Calculated properties

crystal & symmetry & system & method & remark & result & experiment \\
\hline
TiMoS$_2$Se$_2$ & P-6m2, hexagonal & In at the Ti position, 1 in 4 & PBE+D3(BJ) & - & density of states within about 0.4 eV of the Fermi energy 0.344 states/eV per atom & - \\
gallium selenide (GaSe) & P6$_3$/mmc, hexagonal & (11-20) slab, 5.8 Å film & GGA-PBE & - & density of states within about 0.4 eV of the Fermi energy 0.314 states/eV per atom & - \\
tetragonal perovskite SRO & I4/mcm, tetragonal & - & LDA & - & density of states within about 0.4 eV of the Fermi energy 0.726 states/eV per atom; spin polarisation of the electronic states near the Fermi level -7.51 %; highest spin moment of any atom 0.643 μ_B & SrRuO3 (perovskite, Pnma): ordered moment = 1.4 μB (for Ru, neutron diffraction) \\
KFe$_2$S$_3$ & Cmcm, orthorhombic & - & GGA-PBEsol & doubtful & density of states within about 0.4 eV of the Fermi energy 0.599 states/eV per atom & - \\
NbCo$_3$ & P4/mmm, tetragonal & Pt at the Co position (site 1 of 2), under -2% of biaxial strain in the (001) plane, 16.7% Pt & revPBE & - & density of states within about 0.4 eV of the Fermi energy 0.738 states/eV per atom; spin polarisation of the electronic states near the Fermi level -38.67 %; net magnetic moment of the simulation cell (spin only) 2.455 μ_B; highest spin moment of any atom 0.700 μ_B & - \\
TiCoNiSi$_6$ & P3m1, trigonal & - & r²SCAN & - & density of states within about 0.4 eV of the Fermi energy 0.244 states/eV per atom & - \\
Zr$_3$CN$_2$ & I4/mmm, tetragonal & O at the N position, 1 in 10 & GGA-PBEsol & - & density of states within about 0.4 eV of the Fermi energy 0.256 states/eV per atom & - \\
LaYB$_4$C$_4$ & P4/m, tetragonal & - & GGA-PBEsol & - & density of states within about 0.4 eV of the Fermi energy 0.182 states/eV per atom & - \\
C15 ZrV2 & Fd-3m & Mo substituting for Zr, 1 in 8 & GGA-PBEsol & doubtful & density of states within about 0.4 eV of the Fermi energy 1.536 states/eV per atom & - \\
titanium nitride (TiN) & - & neutral Ti vacancy, 32-atom cell & PBE+rVV10L & doubtful: the k-mesh, or the interpolation on it, may be too coarse & density of states within about 0.4 eV of the Fermi energy 0.400 states/eV per atom & - \\
WTaN$_2$ & P-6m2, hexagonal & neutral N vacancy, 36-atom cell & r²SCAN & - & density of states within about 0.4 eV of the Fermi energy 0.287 states/eV per atom & - \\
HfTa3C4 & Pm-3m & B substituting for C (next to 6 Ta), 1 in 16 & GGA-PBE & doubtful & density of states within about 0.4 eV of the Fermi energy 0.296 states/eV per atom & - \\
Ta$_2$BP & R-3m, rhombohedral & neutral Ta vacancy, 28-atom cell & r2SCAN+D3(BJ) & - & density of states within about 0.4 eV of the Fermi energy 0.349 states/eV per atom & - \\
Si$_4$Ge$_3$C & P3m1, trigonal & - & rev-vdW-DF2 & - & density of states within about 0.4 eV of the Fermi energy 0.132 states/eV per atom & - \\
AgTa2Sb3 & P-4m2 & Pt substituting for Ag, 1 in 4 & GGA-PBEsol & - & density of states within about 0.4 eV of the Fermi energy 0.513 states/eV per atom & - \\
Sc$_5$Ta$_5$Ge$_6$ & Pm, monoclinic & - & r2SCAN+SOC & - & density of states within about 0.4 eV of the Fermi energy 0.567 states/eV per atom & - \\
CaCuP & P6$_3$/mmc, hexagonal & Pd at the Cu position, 1 in 8 & GGA-PBEsol & doubtful: the average over energy may be far from the value at the Fermi level itself, and can even change the other way & density of states within about 0.4 eV of the Fermi energy 0.137 states/eV per atom & - \\
Zr$_2$CN & P4/mmm, tetragonal & neutral N vacancy, 32-atom cell & GGA-PBEsol & - & density of states within about 0.4 eV of the Fermi energy 0.247 states/eV per atom & - \\
IrCoCu2Al4 & Cmm2 & neutral Ir-on-Cu antisite, 32-atom cell & r²SCAN & doubtful & density of states within about 0.4 eV of the Fermi energy 0.193 states/eV per atom & - \\
PaN & Fm-3m & neutral N vacancy, 32-atom cell & GGA-PBEsol & - & density of states within about 0.4 eV of the Fermi energy 1.037 states/eV per atom & - \\
MoN & P63/mmc & neutral N vacancy, 32-atom cell & RPBE & - & density of states within about 0.4 eV of the Fermi energy 0.410 states/eV per atom & - \\
ordered Hf$_{0.25}$Zr$_{0.5}$Ti$_{0.25}$Si & Pm, monoclinic & Nb at the Zr position (site 4 of 4), 25% Nb & TPSS & - & density of states within about 0.4 eV of the Fermi energy 0.361 states/eV per atom & - \\
Ru$_3$Pt$_5$ & C2/m, monoclinic & neutral Ru vacancy (next to 4 Pt and 8 Ru), 24-atom cell & GGA-PBEsol & - & density of states within about 0.4 eV of the Fermi energy 1.149 states/eV per atom & - \\
Pt$_2$Al$_3$ & P-3m1, trigonal & Pd at the Pt position, 1 in 12 & LDA & - & density of states within about 0.4 eV of the Fermi energy 0.194 states/eV per atom & - \\
AgZn$_2$ & P6$_3$/mmc, hexagonal & Ga at the Zn position (6-fold site), 4.17% Ga & GGA-PBEsol & doubtful: the k-mesh, or the interpolation on it, may be too coarse & density of states within about 0.4 eV of the Fermi energy 0.189 states/eV per atom & - \\
LaCuGa$_3$ & I4mm, tetragonal & neutral Ga vacancy (5-fold site), 25-atom cell & r²SCAN & - & density of states within about 0.4 eV of the Fermi energy 0.371 states/eV per atom & - \\
CoZnO2 & P-4m2 & neutral Co-on-Zn antisite, 32-atom cell & r²SCAN & - & density of states within about 0.4 eV of the Fermi energy 0.041 states/eV per atom; spin polarisation of the electronic states near the Fermi level 5.57 %; net magnetic moment of the simulation cell (spin only) 3.001 μ_B; highest spin moment of any atom 2.315 μ_B & - \\
NbSn$_3$S$_8$ & P-3m1, trigonal & - & r2SCAN+rVV10 & doubtful & density of states within about 0.4 eV of the Fermi energy 0.264 states/eV per atom & - \\
CsB$_3$C$_5$ & Amm2, orthorhombic & - & GGA-PBEsol & doubtful & density of states within about 0.4 eV of the Fermi energy 0.176 states/eV per atom & - \\
Pt2Mo-type VNi$_2$ & - & - & r²SCAN & - & density of states within about 0.4 eV of the Fermi energy 0.816 states/eV per atom & - \\
Nb$_2$Cd$_3$Sb$_3$P & R3m, rhombohedral & - & r²SCAN & - & density of states within about 0.4 eV of the Fermi energy 0.627 states/eV per atom & - \\
WMoGeSi3 & P4mm & - & MS2 & - & density of states within about 0.4 eV of the Fermi energy 0.135 states/eV per atom & - \\